Computed values

Crystal; Symmetry; Case; measured; Functional; Result
trigonal Bi4GeTe6S; No. 164; -; -; r2SCAN+rVV10; "density 7.33 g/cm³; energy above competing phases 18 meV/atom; cohesive energy 2.95 eV/atom"
WMo; Cmmm; -; -; DFT-PBEsol; "density 14.97 g/cm³; energy above competing phases 8 meV/atom; states at Fermi level 0.50 per eV per atom"
orthorhombic ZnNiGeO4; No. 74; -; -; r2SCAN+U; "density 6.09 g/cm³; energy above competing phases 49 meV/atom"
KTmHgS3; Cmcm; -; -; r2SCAN+rVV10; "density 5.61 g/cm³; energy above competing phases 74 meV/atom"
orthorhombic Ni3B; No. 62; -; density = 8.17 g/cm³ (298 K); DFT-r2SCAN; "density 8.49 g/cm³; energy above competing phases -13 meV/atom; cohesive energy 5.25 eV/atom; states at Fermi level 0.65 per eV per atom"
Cd7ZnSn8As12P4; P1; no spin; -; r2SCAN+rVV10; "density 5.46 g/cm³; cohesive energy 2.98 eV/atom"
monoclinic AuGeI5; No. 15; -; -; r2SCAN+rVV10; "density 5.02 g/cm³; energy above competing phases 40 meV/atom; cohesive energy 2.34 eV/atom"
Pd4Au5; I4/mmm; -; -; DFT-r2SCAN; "density 15.93 g/cm³; energy above competing phases 9 meV/atom; cohesive energy 3.80 eV/atom; states at Fermi level 0.41 per eV per atom"